Calculated properties

Calculations on the (102) surface plane of thallium calcium oxide (Tl2Ca2O5) (space group C2/m, monoclinic) with r2SCAN yield a surface energy of 1.05 J/m2.

With r2SCAN, we obtain for the (10-17) surface of RbB2AsO6 (space group R-3) a surface energy of 0.65 J/m2.

With r2SCAN, we obtain for the (114) surface of Sc4Rh3Ir (space group I4/mmm) a surface energy of 1.88 J/m2.

Calculations on the (100) surface plane of platinum tin sulfide (PtSnS4) (space group P2/m, monoclinic) with r2SCAN+rVV10 yield a surface energy of 0.17 J/m2.

Calculations on PbSiF6 (110) (space group P2/c, monoclinic) with r2SCAN+rVV10 yield a surface energy of 0.48 J/m2.

Calculations on the (01-15) surface of Pb3SnGe4Te8 (space group R3m) with r2SCAN+rVV10 yield a surface energy of 0.39 J/m2.

Calculations on the (001) surface of MgHf2N3 (space group Immm) with r2SCAN yield a surface energy of 1.52 J/m2.

Calculations on the (010) surface plane of rubidium rhenium oxide (Rb3ReO5) (space group P-1, triclinic) with r2SCAN yield a surface energy of 0.23 J/m2.

Calculations on the (110) surface plane of lithium calcium oxide (Li2CaO) (space group P4/nmm, tetragonal) with r2SCAN yield a surface energy of 0.56 J/m2.

With r2SCAN, we obtain for the (201) surface plane of Ta2Nb4PtAl intermetallic (space group Pmmm, orthorhombic) a surface energy of 2.47 J/m2.

With r2SCAN, we obtain for the (110) surface plane of Ti2VW intermetallic (space group F-43m, cubic) a surface energy of 2.21 J/m2.

With r2SCAN+rVV10, we obtain for the (110) surface of Pd2Pt (space group Immm) a surface energy of 1.98 J/m2.

Calculations on the (010) surface plane of HoScMg intermetallic (space group Pnma, orthorhombic) with PBEsol yield a surface energy of 1.08 J/m2.

As measured, InP (F-43m) has a surface energy of 0.86 J/m² (single crystal, (110) face, indentation bend fracture). With r2SCAN, we obtain for rock-salt InP (100) (space group Fm-3m, cubic) a surface energy of 0.48 J/m2.

Calculations on the (100) surface of GdBiFe2O6 (space group Pmc21) with r2SCAN (remark: may be polar) yield a surface energy of 1.07 J/m2.

Calculations on the (01-12) surface of CsTaF6 (space group R-3) with r2SCAN yield a surface energy of 0.13 J/m2.

Calculations on the (100) surface plane of copper silicide (Cu15Si4) (space group I-43d, cubic) with r2SCAN yield a surface energy of 1.62 J/m2.

Calculations on SiPF7 (101) (space group Pmn21, orthorhombic) with r2SCAN+rVV10 yield a surface energy of 0.10 J/m2.

Calculations on the (100) surface plane of barium bismuth sulfide (Ba4Bi2S) (space group Pbam, orthorhombic) with r2SCAN+rVV10 yield a surface energy of 0.43 J/m2.

With r2SCAN+rVV10, we obtain for trigonal Bi2Pt (0001) (space group P31m, trigonal) a surface energy of 0.37 J/m2.

With r2SCAN+rVV10, we obtain for the (100) surface of NdBiBr (space group P4/nmm) a surface energy of 0.43 J/m2.

With r2SCAN, we obtain for the (02-21) surface plane of osmium platinum beryllium silicide (OsPt7BeSi3) (space group R3m, rhombohedral) a surface energy of 1.88 J/m2.

With r2SCAN, we obtain for the (01-11) surface of LiInP (space group P-3m1) a surface energy of 0.50 J/m2.

Calculations on the (01-12) surface plane of magnesium telluride (MgTe) (space group R-3m, rhombohedral) with r2SCAN yield a surface energy of 0.42 J/m2.